Simulation summary

AlGaO3 in R32, +1% biaxial strain in the (0001) plane; DFT-PBEsol; strain-induced change in total energy 2.639 meV per atom; mean in-plane stress σ∥ (positive = tensile) 4.911 GPa